Calculations on an intermediate of the gas-phase insertion HfF4 + SiHCl → Hf(SiHClF)F3 (singlet, with both the old and the new bonds) with ωB97X-D3(BJ) yield a Hf-F distance (bond that the reaction breaks) of 2.23 Å, a Hf-F Mayer bond order (bond that the reaction breaks) of 0.31, a Hf-Si distance (bond that the reaction forms) of 2.91 Å, a Hf-Si Mayer bond order (bond that the reaction forms) of 0.19, a Si-F distance (bond that the reaction forms) of 1.76 Å and a Si-F Mayer bond order (bond that the reaction forms) of 0.73.
With ωB97X-D3(BJ), we obtain for the reaction of HfH₃F with H₂ to form HfH₄ and HF in the gas phase a Hf-F distance (reacting bond in the first reactant) of 1.89 Å, a Hf-F Mayer bond order (reacting bond in the first reactant) of 1.04, a Hirshfeld charge on the Hf in the first reactant of 0.81 e, a H-H distance (reacting bond in the second reactant) of 0.76 Å and a H-H Mayer bond order (reacting bond in the second reactant) of 1.00.